We ran r²SCAN on O3SrW (Imma) (remark: doubtful) and found that its average volume per atom is 12.7 Å^3/atom.
We ran GGA-PBEsol on Au3Pd4Sn (I4/mmm) and found that its average volume per atom is 16.1 Å^3/atom.
We ran GGA-PBEsol on Ge2IrPtSi2 (C2/m) and found that its average volume per atom is 16.6 Å^3/atom.
When AlGa2InP2Sb2 (P1) is calculated with PET-OMAD-S (machine-learned potential), the average volume per atom is 25.2 Å^3/atom.
We ran r²SCAN on PdRh3 (I4/mmm) and found that its average volume per atom is 14.0 Å^3/atom.
We ran r2SCAN+D3(BJ) on AsS6Sb3 (Pmc21) and found that its average volume per atom is 23.9 Å^3/atom.
We ran PET-MAD-S 1.6 (machine-learned potential) on AgMo5 (C2/m) and found that its average volume per atom is 15.9 Å^3/atom.
We ran r²SCAN on LiNbO3-type zinc metagermanate (R3c) and found that its average volume per atom is 9.5 Å^3/atom.
When C7Ge2HfSi4 (Cm) is calculated with GGA-PBEsol, the average volume per atom is 11.5 Å^3/atom.
We ran r²SCAN on AlPt5 (Cmmm) and found that its average volume per atom is 14.9 Å^3/atom.
When Nb3VCr2Co2 (I4mm) is calculated with BEEF-vdW, the average volume per atom is 14.0 Å^3/atom.
When Cu2HgSSe3Sn (Cm) is calculated with MACE-MPA-0 (machine-learned potential), the average volume per atom is 24.6 Å^3/atom.
We ran GGA-PBEsol on CoCu3NiPt3 (C2) (remark: doubtful: it relaxed to a cell whose proportions differ from the given one's by over 8%) and found that its average volume per atom is 12.6 Å^3/atom.
We ran r²SCAN on AuHfN (Pmmn) and found that its average volume per atom is 16.0 Å^3/atom.
When CNb2Sb (R-3m) is calculated with r²SCAN, the average volume per atom is 16.2 Å^3/atom.
We ran r²SCAN on AlGaSe4Sr (P4/nbm) and found that its average volume per atom is 27.1 Å^3/atom.